First-principles data

Rb2GeH2 (P-1) by r2SCAN meta-GGA → lowest plasma frequency ωp along any direction 0.96 eV, largest principal plasma frequency 2.69 eV, a-axis plasma energy ħω_p 2.69 eV, plasma energy along the b direction 1.54 eV, ħω_p,c 1.12 eV, rms Fermi velocity 4.45 10⁵ m/s
Rh4PbBi3 (P-6m2) by DFT (PBEsol) → G-modulus 47 GPa, E 125 GPa
Al6ZnSi2 (C2/m), spin-orbit: if heavy by linear response in r2SCAN → electron-phonon coupling strength 0.72
Li3TeF (Pm-3m) by HSE06 hybrid DFT → net magnetization 0.00 μB/atom
TiLuLiO4 (Pnma) by r2SCAN meta-GGA → atomic volume 10.7 Å3/atom
NbKSe2 (P63/mmc) by r2SCAN+rVV10 → G-modulus 41 GPa, E 102 GPa
HfRb2O3 (010) (Pnma) by r2SCAN meta-GGA → surface energy 0.24 J/m2
TaIrGe (F-43m) by HSE06 hybrid DFT → formation energy per atom -0.81 eV atom⁻¹
alpha-tin monosulfide (Pnma), carriers: electrons by full matrix elements in PBEsol, on HSE06's bands → full-matrix-element electron mobility 160 cm2/V·s
Zn4SiAs4 (P-43m) by HSE06 hybrid DFT → formation energy per atom -0.06 eV atom⁻¹
Al4GaB6 (R-3m) by DFT-LDA → net magnetization 0.00 μB/atom
TcMoZr2 (Fm-3m) by DFT (PBEsol) → net magnetization 0.00 μB/atom
CuNb2C MAX phase by DFT (PBEsol) → formation energy per atom -0.24 eV atom⁻¹
C14 Laves phase DyMg2 (P63/mmc) by r2SCAN meta-GGA → G-modulus 26 GPa, E 66 GPa
La2YGa3Al2O12 (I41/acd), temperature: 300 by Boltzmann equation in r2SCAN → isotropic average of the lattice thermal conductivity tensor at room temperature (Boltzmann transport, r2SCAN meta-GGA) 6.87 W/(m K), lowest directional κL at room temperature (r2SCAN) 6.60 W/(m K), anisotropy factor κ_lat(max)/κ_lat(min) at room temperature from the BTE with the r2SCAN meta-GGA 1.14, mean relative spectral width of the phonon modes at room temperature from Boltzmann transport theory at the r²SCAN level 1.63 %, Wigner coherence term as a fraction of the total lattice thermal conductivity at room temperature (r2SCAN, Boltzmann transport) 10.78 %
Sn2Cu2Li3Na (I-42d) by r2SCAN meta-GGA → compression modulus 52 GPa